Simulation summary

Mg2Pb2S2TeSe in #6 by r2SCAN → theoretical smallest direct gap 2.016 eV
SnZn5S3TeSe2 in Cm by HSE06 → theoretical smallest direct gap 1.841 eV